HSE06 on r2SCAN geometries gives an In atom (bonded to 6 O at 2.08 to 2.35 Å) in amorphous In-Ga-Zn-O (In:Ga:Zn = 3:1:1) (defect-free, quenched sample 4) (remark: such values missed their lab check, which had only other elements; a learned potential made the glass; the sign means little, as η is near 1) a quadrupole coupling C_Q of ¹¹⁵In of 195 MHz.

ωB97M-V//ωB97X-D3(BJ) predicts that gaseous AlH(iPr) (name: hydrido(isopropyl)aluminium) (remark: not checked against measurements) has a vertical ionization energy of 7.01 eV, a vertical electron affinity of 0.71 eV, an adiabatic electron affinity of 1.09 eV and an anion vertical detachment energy of 1.31 eV.

LDA gives wurtzite AlN with Zn on 8.33% of the cation sites and Hf on 8.33% of the cation sites ((0001) film at -3% biaxial strain, one quasi-random Al40Zn4Hf4N48 cell, single domain) (remark: not checked against measurements) a piezoelectric constant e33 of 1.38 C/m², a piezoelectric constant e31 of -0.87 C/m², a piezoelectric constant e15 of -0.59 C/m² and a piezoelectric constant e31,f of a clamped film of -1.33 C/m².

RPA@PBEsol//r2SCAN+rVV10 gives the reaction O(surface) + 2 HCl(g) → 2 Cl(surface) + H2O(g) on initially bare amorphous Al2O3 surface after substitution of 2 Cl for each of 5.4 O atoms per nm² (1.11 nm² cell) (remark: not checked against measurements; a rebuilt layer, which a real surface needn't reach; one patch of a glass that a learned potential made) a mean reaction energy (from zero up to this coverage) of -0.61 eV.

optB88-vdW//rev-vdW-DF2 predicts that the reaction Ni(PF3)4(g) + 2 Al(CH3)2Cl(g) + 3/2 H2(g) → NiAl(s) + Al(CH3)Cl2(g) + 4 PF3(g) + 3 CH4(g) (remark: this method missed its lab check, putting depositions too far uphill) has an electronic reaction energy of -1.06 eV, a reaction free energy with each gas at 1 bar (200 °C) of -3.27 eV, a reaction free energy with each gas at 1 bar (300 °C) of -3.73 eV and a reaction free energy with each gas at 1 bar (400 °C) of -4.17 eV.

DD-PBE0 on r2SCAN geometries predicts that an Ga atom dissolved interstitially in amorphous Si4O5N2 (charge +1, Fermi level at mid-gap, mean over cells' lowest sites) (remark: not checked against measurements; a learned potential made the glass) has a solution energy (against a free Ga atom) of -2.08 eV.

PBEsol + defect scattering theory predicts that Rh2Si (Pnma) (remark: not checked against measurements; this defect holds the excess only below a site fraction of about 2e-08 at 400 °C) has a residual resistivity per at.% of excess Si (dilute limit, with Rh vacancy as the compensating defect, at the 4c Rh site whose nearest neighbor is Si at 2.39 Å) of 106 μΩ cm.

r²SCAN gives amorphous In2O3 containing an O_i defect (charge -1, with O bonded to In at 2.09 Å, In at 2.10 Å, In at 2.20 Å) (remark: a learned potential made the glass) a Bader charge of that O of -1.07 e.

HSE06 gives an Al_Ga-O_i pair in beta-Ga2O3 (C2/m) (in its lowest form at each charge) (remark: the supercell may bias an open shell's anisotropy; not checked against measurements) a slope of the formation energy with tensile biaxial strain in the (001) plane (charge +1, Fermi level at the valence band top) of -91 meV/% and a slope of the formation energy with tensile strain under uniaxial stress along [100] (charge +1, Fermi level at the valence band top) of -2 meV/%.

rev-vdW-DF2 predicts that the decomposition of surface-bound MoO2(C2H5)Cl to surface-bound MoO2(C2H4)Cl and hydrogen adatom on Mo(110) (remark: this method missed its lab check) has an activation barrier from the adsorbed reactant of 0.67 eV.

HSE06 + Boltzmann transport with a constant relaxation time predicts that Zr3Al4C6 (R-3m) (r2SCAN structure) (remark: the same calculation in r2SCAN missed its lab check on Hall coefficients for a constant mean free path; a component's sign depends on the scattering that is assumed; may not be converged; so anisotropic that a polycrystal's value can lie far from the mean) has an ordinary weak-field Hall coefficient at 295 K (negative if electron-like) (field along a) of 2.31 ×10⁻¹⁰ m³/C, an ordinary weak-field Hall coefficient at 295 K (negative if electron-like) (field along c) of -4.29 ×10⁻¹⁰ m³/C and an ordinary weak-field Hall coefficient at 295 K (negative if electron-like) (averaged over directions) of 0.114 ×10⁻¹⁰ m³/C.

transition-state theory on r2SCAN+rVV10 predicts that the etch step (*NH)2(*O)SiF + CH3F(g) → (*NH)(*O)SiF2 + *NH(CH3) (CH3F breaking the Si-N back bond; NH in place of two of the site's O neighbours) on α-cristobalite SiO2(101) with 4.9 single Si-OH groups per nm² (1.63 nm² cell) (remark: this method missed its lab check on barriers; a lower path may exist) has a log10 of the rate of crossing the barrier in s⁻¹ (from the gas at 1 Torr, per free site, 25 °C) of -41.5, a log10 of the rate of crossing the barrier in s⁻¹ (from the gas at 1 Torr, per free site, 250 °C) of -23.1, a log10 of the rate of crossing the barrier in s⁻¹ (from the gas at 1 Torr, per free site, 600 °C) of -13.0, a log10 of the rate constant of crossing the barrier in s⁻¹ (from the adsorbed state, 25 °C) of -39.0, a log10 of the rate constant of crossing the barrier in s⁻¹ (from the adsorbed state, 250 °C) of -17.6 and a log10 of the rate constant of crossing the barrier in s⁻¹ (from the adsorbed state, 600 °C) of -6.1.